| formula | symmetry | method | remark | E_f [eV/atom] |
|---|---|---|---|---|
| Sc4PtNi2Sn | R-3m | DFT-HSE06 | - | -0.8 |
| FePdCu2 | I-4m2 | DFT-HSE06 | doubtful: it includes the strain energy of another functional's geometry | -0.1 |
| C8H7NTe2 | P21 | r2SCAN+D3(BJ) | - | 0.1 |
| KCN5O2 | Cc | DFT (LDA) | doubtful: it includes the strain energy of another functional's geometry | -0.6 |